Calculated properties

crystal & system & method & P effective coordination number & average bond length of P [Å] & O effective coordination number & average bond length of O [Å] \\
\hline
polar orthorhombic (Pca21) Hf0.5Zr0.5O2 with Sc on 3.12% of the cation sites and P on 3.12% of the cation sites & stress-free, one quasi-random Hf15Zr15ScPO64 cell & r2SCAN+rVV10 & 4.0 & 1.568 & 3.2 & 2.094 \\